At the DFT (PBEsol) level, a tellurium-on-chlorine substitution (4-fold site) in triclinic KCl3 (space group No. 2) (1-in-24 replacement) shows an energy of substitution of 0.89 eV.